CrFe₂Cu [I4/mmm] was studied in r2SCAN (remark: doubtful), where its incompressibility equals 136 GPa.
Within SevenNet-0 (machine-learned potential), W₂GaC [P6₃/mmc] is found to have an incompressibility of 194 GPa.
MgHg₃S₂Se₂ [Fmm2] was studied in r2SCAN, where its incompressibility equals 54 GPa.
Within PET-OMAD-S (machine-learned potential), Al₃B₅Sb₅As₃ [P3m1] is found to have an incompressibility of 80 GPa.